First-principles data

Compound, Space group, Method, Result, experiment
CaMgAg, Pnma, r2SCAN, crystallographic density D_x 3.84 g/cc; atomisation energy per atom 2.49 eV atom⁻¹; DOS at the Fermi level 0.492 per eV per atom, -
Li6OsN4, P42/nmc, r2SCAN, crystallographic density D_x 4.46 g/cc; E_hull (compound itself excluded from the hull) -33 meV atom⁻¹; atomisation energy per atom 3.85 eV atom⁻¹, -
Li2SbSe3, P-1, r2SCAN, crystallographic density D_x 4.13 g/cc; E_hull (compound itself excluded from the hull) 35 meV atom⁻¹; atomisation energy per atom 3.02 eV atom⁻¹, -
La2Os, Pnma, revTPSS, crystallographic density D_x 9.75 g/cc; DOS at the Fermi level 0.68 per eV per atom, -
Sc3Ge2S, Immm, r2SCAN, crystallographic density D_x 4.34 g/cc; E_hull (compound itself excluded from the hull) 77 meV atom⁻¹; DOS at the Fermi level 0.41 per eV per atom, -
Zn2Si2As3P, C2, r2SCAN, crystallographic density D_x 4.42 g/cc; E_hull (compound itself excluded from the hull) 3 meV atom⁻¹; atomisation energy per atom 3.33 eV atom⁻¹, -
Zr4ZnGa3, Pmm2, r2SCAN, crystallographic density D_x 6.91 g/cc; E_hull (compound itself excluded from the hull) 28 meV atom⁻¹; atomisation energy per atom 4.69 eV atom⁻¹; DOS at the Fermi level 0.64 per eV per atom, -
Cu3FeS8, R-3, r2SCAN+rVV10, crystallographic density D_x 4.61 g/cc; E_hull (compound itself excluded from the hull) 11 meV atom⁻¹; atomisation energy per atom 3.79 eV atom⁻¹; DOS at the Fermi level 0.36 per eV per atom, "Cu3FeS8 (fukuchilite, pyrite group, Pa-3): density = 4.8 g/cm³ (calculated from X-ray cell)"
Sr3MnTiO7, I4mm, r2SCAN, crystallographic density D_x 5.30 g/cc; E_hull (compound itself excluded from the hull) 11 meV atom⁻¹; atomisation energy per atom 5.81 eV atom⁻¹, -
Hf4O, Cmce, r2SCAN, crystallographic density D_x 13.29 g/cc; E_hull (compound itself excluded from the hull) 8 meV atom⁻¹; atomisation energy per atom 6.83 eV atom⁻¹; DOS at the Fermi level 0.43 per eV per atom, -
Fe7Ni5, P4/mmm, r2SCAN, crystallographic density D_x 8.38 g/cc; E_hull (compound itself excluded from the hull) 14 meV atom⁻¹; atomisation energy per atom 4.74 eV atom⁻¹; DOS at the Fermi level 0.64 per eV per atom, -
Y3GaO6, Cmc21, r2SCAN, crystallographic density D_x 5.42 g/cc; E_hull (compound itself excluded from the hull) 1 meV atom⁻¹; atomisation energy per atom 6.67 eV atom⁻¹, -
P4S10, P-1, r2SCAN+rVV10, crystallographic density D_x 2.11 g/cc; E_hull (compound itself excluded from the hull) -6 meV atom⁻¹; atomisation energy per atom 3.40 eV atom⁻¹, density = 2.03 g/cm³ (triclinic)
Ta2MoIr, Fm-3m, r2SCAN, crystallographic density D_x 16.60 g/cc; E_hull (compound itself excluded from the hull) 31 meV atom⁻¹; atomisation energy per atom 7.61 eV atom⁻¹; DOS at the Fermi level 0.69 per eV per atom, -
YMgIn, P-62m, r2SCAN+rVV10, crystallographic density D_x 5.02 g/cc; E_hull (compound itself excluded from the hull) -85 meV atom⁻¹; atomisation energy per atom 3.46 eV atom⁻¹; DOS at the Fermi level 0.13 per eV per atom, -
Heusler Rh2MnAl, -, r2SCAN, crystallographic density D_x 8.79 g/cc; E_hull (compound itself excluded from the hull) -13 meV atom⁻¹; atomisation energy per atom 5.27 eV atom⁻¹; DOS at the Fermi level 0.47 per eV per atom, -
CaFe2O4-type SrIn2O4, -, r2SCAN, crystallographic density D_x 6.81 g/cc; E_hull (compound itself excluded from the hull) -65 meV atom⁻¹; atomisation energy per atom 4.79 eV atom⁻¹, -
ZnAl2GeN4, I-42m, r2SCAN, crystallographic density D_x 4.74 g/cc; E_hull (compound itself excluded from the hull) 9 meV atom⁻¹; atomisation energy per atom 4.94 eV atom⁻¹, -
Sr2Ni3Si2, Pmma, r2SCAN, crystallographic density D_x 5.09 g/cc; E_hull (compound itself excluded from the hull) 63 meV atom⁻¹; atomisation energy per atom 4.30 eV atom⁻¹; DOS at the Fermi level 0.62 per eV per atom, -
HfTi2N2, Immm, r2SCAN, crystallographic density D_x 8.16 g/cc; E_hull (compound itself excluded from the hull) -17 meV atom⁻¹; atomisation energy per atom 6.74 eV atom⁻¹; DOS at the Fermi level 0.40 per eV per atom, -
CuCrZrSe4, Imma, r2SCAN, crystallographic density D_x 5.66 g/cc; E_hull (compound itself excluded from the hull) 9 meV atom⁻¹; atomisation energy per atom 4.33 eV atom⁻¹, -
MgCd4S5, I-4, r2SCAN+U, crystallographic density D_x 4.25 g/cc; E_hull (compound itself excluded from the hull) 8 meV atom⁻¹, -
Nd3CoGe2, Pnma, r2SCAN, crystallographic density D_x 7.15 g/cc; E_hull (compound itself excluded from the hull) 51 meV atom⁻¹; DOS at the Fermi level 0.46 per eV per atom, -
ZnIn2SnO6, R3, r2SCAN+rVV10, crystallographic density D_x 7.09 g/cc; E_hull (compound itself excluded from the hull) 33 meV atom⁻¹; atomisation energy per atom 4.59 eV atom⁻¹, -
SrMn2F6, Pnma, r2SCAN+U, crystallographic density D_x 4.00 g/cc; E_hull (compound itself excluded from the hull) 9 meV atom⁻¹, -
CuCdF4, P21/c, r2SCAN+U, crystallographic density D_x 5.19 g/cc; E_hull (compound itself excluded from the hull) 45 meV atom⁻¹, -
ScV2O6, Pnc2, r2SCAN+U, crystallographic density D_x 4.41 g/cc; E_hull (compound itself excluded from the hull) 33 meV atom⁻¹, -
Hf2Ni3Al5, Cmc21, r2SCAN, crystallographic density D_x 7.47 g/cc; E_hull (compound itself excluded from the hull) 53 meV atom⁻¹; atomisation energy per atom 5.07 eV atom⁻¹; DOS at the Fermi level 0.37 per eV per atom, -
Rh2Al5, P63/mmc, r2SCAN, crystallographic density D_x 5.35 g/cc; E_hull (compound itself excluded from the hull) -35 meV atom⁻¹; atomisation energy per atom 4.92 eV atom⁻¹; DOS at the Fermi level 0.08 per eV per atom, -
high-temperature hexagonal BaAl2O4, -, r2SCAN, crystallographic density D_x 4.07 g/cc; E_hull (compound itself excluded from the hull) -21 meV atom⁻¹; atomisation energy per atom 6.26 eV atom⁻¹, BaAl2O4 (P63): density = 3.99 g/cm³
Ni5CoS8, F-43m, r2SCAN, crystallographic density D_x 4.77 g/cc; E_hull (compound itself excluded from the hull) 18 meV atom⁻¹; atomisation energy per atom 4.17 eV atom⁻¹; DOS at the Fermi level 0.34 per eV per atom, -
Rh7In, Fm-3m, r2SCAN, crystallographic density D_x 12.08 g/cc; E_hull (compound itself excluded from the hull) 30 meV atom⁻¹; atomisation energy per atom 5.16 eV atom⁻¹; DOS at the Fermi level 0.92 per eV per atom, -